{"compound": "monoclinic BiGaO3(001) surface", "space_group": "#14", "system": "15.1-Å-thick slab", "method": "DFT-PBEsol", "electron affinity [eV]": 2.80}